formula; symmetry; case; functional; remark; result
silicon(IV) oxide; P42/mnm; cleavage on the (001) plane, rutile structure; DFT (r2SCAN); "this method missed its lab check; may depend on the slab's thickness; leaves out plastic flow and lattice trapping"; "ideally brittle (Griffith) mode I toughness, minimised over crack front orientation 1.69 MPa m^0.5; Griffith fracture toughness K_Ic (max. over crack front orientations) 1.73 MPa m^0.5"
a-In-Ga-O (cation ratio In:Ga = 1:2); -; Ga atom (bonded to 4 O at 1.80 to 1.87 Å), sample 7, generated by quenching, no defect introduced; r²SCAN with semicore states; "such values missed their lab check; a learned potential made the glass; the sign means little, as η is near 1"; ⁷¹Ga quadrupolar coupling constant C_Q 13.0 MHz